{"formula": "TiSi₂(131) surface step CH₃NC(ad) → CH₂NC(ad) + H(ad) (Strukturbericht C54, Si/Ti-terminated, cell edges a < b < c)", "xc": "r²SCAN+rVV10//rev-vdW-DF2", "remark": "not checked against measurements", "reaction energy (each species adsorbed separately) [eV]": 0.54}
{"formula": "the reaction Ru(EtCp)(dmpd)* + O* → Ru(EtCp)* + CH3C(CH2)CHC(CH3)CH2O* on Ru(10-11)", "case": "dmpd: 2,4-dimethylpentadienyl", "xc": "r²SCAN+rVV10//rev-vdW-DF2", "remark": "this method puts whole depositions too far uphill", "reaction energy (each species adsorbed separately) [eV]": -2.39}
{"formula": "SiCl₂N(CH₃)₂* dissociation into N(CH₃)₂* and SiCl₂* on the Co/Si-terminated CoSi₂(110) surface", "xc": "r²SCAN+rVV10//rev-vdW-DF2", "remark": "not checked against measurements", "reaction energy (each species adsorbed separately) [eV]": -0.05}
{"formula": "the reaction N2O* → N2* + O* on Rh(111) precovered with 1.9 acac per nm²", "case": "1.57 nm² cell, acac: acetylacetonate", "xc": "r²SCAN+rVV10//rev-vdW-DF2", "remark": "not checked against measurements; the slab's lower magnetic state isn't used", "reaction energy (each species adsorbed separately) [eV]": -2.66}
{"formula": "reaction Ir(MeCp)(cod)* → Ir(cyclo[CH2CH2CHCHCH2CHCHCH])(MeCp)* + H* on Ir(100)", "case": "cod: 1,5-cyclooctadiene", "xc": "optB88-vdW//rev-vdW-DF2", "remark": "this method puts whole depositions too far uphill; an adsorbate's ring lies on the surface, and has nearly left its metal; close to its periodic image, so may depend on the cell's size", "reaction energy (each species adsorbed separately) [eV]": -3.14}
{"formula": "the reaction Al(CH3)Cl2* → AlCl2* + CH3* on Al-terminated Ni2Al3(10-11)", "xc": "r²SCAN+rVV10//rev-vdW-DF2", "remark": "this method puts whole depositions too far uphill", "reaction energy (each species adsorbed separately) [eV]": 0.42}
{"formula": "reaction Cu(cyclo[CCHCHCHCH])(P(CH3)3)* → Cu(P(CH3)3)* + cyclo[CCHCHCHCH]* on Al/Cu-terminated η2-CuAl(001) (axes b < c < a)", "xc": "optB88-vdW//rev-vdW-DF2", "remark": "this method puts whole depositions too far uphill", "reaction energy (each species adsorbed separately) [eV]": -0.29}
{"formula": "otherwise uncovered Si₀.₅Ge₀.₅(001)-2×1, commensurate with the silicon lattice at −2.0% strain", "case": "reaction SbH* → Sb* + H* (decomposition of an adsorbed fragment; the group's H moves to a surface Si atom that is two bonds from its site) bridging the two atoms of one dimer (Si and Si), lateral cell area of 2.36 nm²", "xc": "HSE06-D3(BJ)//r²SCAN+rVV10", "remark": "not checked against measurements; one random arrangement of the alloy", "reaction energy [eV]": -0.12, "reaction energy (to the product, at the best site found) [eV]": -0.26}